Simulation summary

1. alpha-PdCl₂: r²SCAN calculated band gap 1.04 eV
2. Y₂CS (P6₃/mmc): HSE calculated band gap 0.58 eV
3. LiNbTcBi (F4̄3m): r2SCANh calculated band gap 0.80 eV
4. SrWON2 (Pna21): rev-vdW-DF2 calculated band gap 0.51 eV
5. Ag₂AlBSe₄ (I4̄): DD-r2SCANH with spin-orbit coupling calculated band gap 2.66 eV
6. CaGa₂P₂ (P2/m): r²SCAN calculated band gap 0.93 eV
7. InPa₃N₆ (Ia3̄): r2SCANh calculated band gap 1.22 eV
8. cubic Laves phase ZrV₂: r²SCAN calculated band gap 0.00 eV [experimental value: band gap 0 eV (a metal, no gap)]
9. Ta₂ReMn (Fm3̄m): r2SCAN+rVV10 calculated band gap 0.00 eV
10. fluorite-type PbO₂: HSE calculated band gap 0.00 eV [experimental value: PbO2 (β, P42/mnm): optical gap 1.7 eV]
11. Hf₂O₃Se (P2₁): DD-RSH-CAM with spin-orbit coupling calculated band gap 4.23 eV
12. PbAl₉P₉Te₂S₃₆ (P1): r2SCAN+rVV10 calculated band gap 1.01 eV